Simulation summary

Al1 N1 Nd2 O5 Ti1 (1 2 1) (P2₁/m, no. 11) | r2SCAN+rVV10 (remark: perhaps lowered by a distortion) | surface energy γ 1.65 J m-2